{"compound": "Pt at the Σ5 (210)[001] symmetric tilt grain boundary in fcc Ir", "system": "one solute atom per 0.83 nm²", "method": "DFT-r2SCAN", "remark": "this method missed its lab check", "segregation energy at the most stable site, relative to a substitutional site in bulk Ir (negative = favorable segregation) [eV]": -0.50}